DFT results

Q: What does r²SCAN+SOC give for Be4RbAs3 in #123 (in the unit cell of CsBe4As3)?
A: The electron effective mass is 0.39 mₑ.

Task: estimate the DFT (LDA) result for HfCs2I3Cl3 in #42 (remark: doubtful).
Answer: electron effective mass 1.36 mₑ

Task: estimate the DFT (r2SCAN) result for Sr3Ge2O7 in I4/mmm (+1.5% uniaxial strain along [110]).
Answer: electron effective mass 0.36 mₑ

Experimentally, unstrained In2O3 (Ia-3) has an electron mass of 0.3 m_e (crystalline).
Task: estimate the r²SCAN+D4 result for rhombohedral In2O3 (sheared by +4.5% between the [1-100] and [11-20] axes).
Answer: electron effective mass 0.19 mₑ